Within LDA, a bilayer of α-In2Se3 (fourfold side up) on α-In2Se3 (fourfold side down) midway between AbBcA BaCcB and AbBcA CbAaC stacking (planes listed from the bottom, A/B/C for anions, vertical displacement field given as D/ε0, positive values point upward, atomic coordinates frozen) (remark: not checked against measurements) is found to have an energy relative to AbBcA BaCcB stacking at -2 V/nm of 24.32 meV per unit cell, an energy relative to AbBcA BaCcB stacking at -1 V/nm of 24.73 meV per unit cell, an energy relative to AbBcA BaCcB stacking at -0.4 V/nm of 24.94 meV per unit cell, an energy relative to AbBcA BaCcB stacking at 0 V/nm of 25.07 meV per unit cell, an energy relative to AbBcA BaCcB stacking at 0.4 V/nm of 25.19 meV per unit cell and an energy relative to AbBcA BaCcB stacking at 1 V/nm of 25.35 meV per unit cell.